Computed values

rhombohedral Al2YCNO [R-3m]
functional: rSCAN
CBM effective mass: 0.38 m_e